Task: estimate the one-shot HSE06 on r²SCAN+rVV10 orbitals and geometries result for a free-standing (011) film of 4 cation layers cut from polar orthorhombic (Pca21) HfO2 (polar axis c, with 1 × (F⁻ added on the positive face and O replaced by F on the negative face) per 37 Å² cell) (remark: not checked against measurements; the k-mesh can miss a band edge).
Answer: bulk-referenced electron affinity (positive polarization face) 3.12 eV and χ (bulk CBM, P⁻ surface) 1.23 eV

Q: What does transition-state theory on HSE06-D3(BJ)//r²SCAN+rVV10 give for pentakis(dimethylamido)tantalum adsorbed on a full inhibitor layer of acetic acid (bound by AcOH + OH* → C2H3O2* + H2O; 3.4 per nm²), less one molecule per cell, on amorphous SiO2 with 4.1 OH per nm² (1.45 nm² cell) (remark: not checked against measurements; one patch of a glass that a learned potential made; the slab has a lower form; with estimated vibrations)?
A: The Arrhenius activation energy for molecular desorption (250 °C) is 0.78 eV, the log10 of the rate coefficient for molecular desorption in s⁻¹ at 150 °C is 10.4 and the log10 of the rate coefficient for molecular desorption in s⁻¹ at 250 °C is 12.2.

Task: estimate the r²SCAN+rVV10 result for a C atom (in a molecule with no bond to the surface; bonded to H, N and C; one of 2 alike) of intact adsorbed pyrrole on Al$_2$O$_3$ (amorphous, 7.2 surface OH per nm²) (adsorbate coverage of 0.90 per nm²) (remark: one small patch, and a learned potential made the glass; the surface is metastable, as it has a lower form; a bond of the surface opens).
Answer: d(C–H) 1.08 Å, d(C–N) 1.37 Å, bond length d(C-C) 1.38 Å and height h above the top non-H atom of the adsorbate-free slab 0.4 Å

Task: estimate the DD-RSH-CAM result for Zn$_{i}$ in alpha-O$_2$Te [P4$_1$2$_1$2, no. 92] (remark: a lower state may be missing; the host's gap may be too wide; this method missed its lab check).
Answer: transition level ε(2+/0) measured from the VBM 2.98 eV and transition level ε(2+/0) measured down from the CBM 1.95 eV

Task: estimate the ωB97M-V//r²SCAN+rVV10 with a CCSD(T) cluster correction result for the reaction Si2H6 → SiH2(SiH3)* + H* (opening one of the surface's Si-Si bonds) on (110) face of silicon in which every outermost atom carries one hydrogen atom (1.25 nm² surface unit cell) (remark: not checked against measurements).
Answer: reaction energy from the separated reactants to the adsorbed products 0.75 eV

Task: estimate the LDA result for tetragonal (P42/nmc) ZrO2 with Sr on 3.12% of the cation sites and compensating vacancies on 1.56% of the O sites (clamped to the polar phase's (001) plane at -3% biaxial strain, in its own lowest orientation, one quasi-random Zr31SrO63 cell) (remark: not checked against measurements).
Answer: average high-frequency dielectric constant ε$_∞$ 5.52

Task: estimate the HSE06 result for Ru migration by the interstitial mechanism in 4H-SiC [P63mc] (path: the lowest for long-range travel within one plane, charge +2) (remark: not checked against measurements).
Answer: migration barrier 3.55 eV

Task: estimate the B2GP-PLYP-D3(BJ)//ωB97X-D3(BJ) result for the gas-phase dissociative ionization e⁻ + SiMe2F2 → SiMeF2⁺ + CH3 + 2 e⁻ (remark: not checked against measurements).
Answer: thermochemical reaction threshold ΔE(0 K) 11.73 eV

Q: What does PBE0-D3(BJ) on r²SCAN+rVV10 geometries give for the reaction Si-O + HF → Si-F + H-O of one molecule with one Si-O bond in non-crystalline silicon oxycarbide containing 9 atom % C but no H (simulation cell Si$_{42}$C$_{10}$O$_{64}$) (for one representative 1.61 Å Si–O bond, attacked Si coordinated by 4 O, leaving O by 2 Si, Si–O–Si angle 122°) (remark: barely checked against measurements; the glass is a bond-switching model; probably about 0.2 eV too low, to judge by coupled cluster on molecules; the attacked bond doesn't fully break)?
A: The transition-state energy relative to the gas-phase molecule and pristine glass is 0.90 eV and the energy barrier relative to the most stable pre-reaction complex at the bond is 1.26 eV.

Q: What does ωB97M-V/SMD//B3LYP-D4 with 12 explicit outer waters give for the aqueous species Ag(C$_3$H$_4$N$_2$)(H$_2$O)$_2$⁺ (T-shaped, singlet, ligand bound by 1 ring N, protonated at ring N; ligand, in any protonation state: imidazole)?
A: The total IAO charge of the explicit outer hydration shell is 0.23 e.

Task: estimate the B2GP-PLYP-D3(BJ)//ωB97X-D3(BJ) result for the gas-phase dissociative ionization e⁻ + GaMe2(OSiMe3) → GaMe2 + OSiMe3⁺ (rearranged) + 2 e⁻ (remark: not checked against measurements).
Answer: thermochemical reaction threshold ΔE(0 K) 10.88 eV

Task: estimate the r2SCAN result for Sn_In near the a-HfO$_2$/a-In$_3$GaZn$_2$O$_8$ interface (a-In$_3$GaZn$_2$O$_8$ side of interface 1, d = 3.1 Å) (remark: one site in one model; shallow levels aren't counted).
Answer: Fermi-level-independent charge state in the band gap of amorphous In$_3$GaZn$_2$O$_8$ 1 e

Q: What does harmonic transition-state theory on optB88-vdW//rev-vdW-DF2 give for the reaction RuCp2* → Ru(cyclo[CCHCHCHCH])(Cp)* + H* on Ru(0001) precovered with 3.8 NH per nm² (1.59 nm² cell) (remark: the same calculation in rev-vdW-DF2 missed its lab check on clean surfaces' barriers; any barrier to entering the layer is left out; may be too fast, as any rise to the separated fragments isn't counted)?
A: The decadic logarithm of the reactive sticking coefficient at 300 °C in the absence of blocking by the layer is -0.1.

Task: estimate the LDA result for P21/c ZrO$_2$ co-doped with 6.25% La and 3.12% Ti on the cation sublattice, charge-compensated by vacancies on 1.56% of O sites (zero external stress, random alloy modelled by one Zr$_{29}$La$_2$TiO$_{63}$ SQS).
Answer: ε$_r$^S (static, mean) 20.3, lowest eigenvalue of the clamped static dielectric tensor 17.2, intermediate principal static dielectric constant at constant strain 20.8 and ε$_{max}$^S (static, largest principal value) 22.9

Q: What does r2SCAN give for Al$_{i}$ in AlLi [Fd$\bar{3}$m, no. 227] (remark: a host atom left its site as it relaxed; another form has nearly the same energy)?
A: The point-defect relaxation volume from a 256-site supercell calculation is 33.2 Å^3 and the distance from the point-defect atom to the closest lithium atom is 2.35 Å.

Task: estimate the LAK on r²SCAN geometries result for an O atom (bonded to 1 Ga and 2 Zn; 3.93 Å from the defect) at interstitial H (charge +1; as a hydroxyl; nearest metals Zn at 2.3 Å, Zn at 2.3 Å, Zn at 2.5 Å, In at 2.6 Å and Ga at 2.9 Å) in InGaZnO$_4$ with an amorphous structure (remark: such values missed their lab check; a learned potential made the glass; the sign means little, as η is near 1).
Answer: C_Q(¹⁷O) -2.85 MHz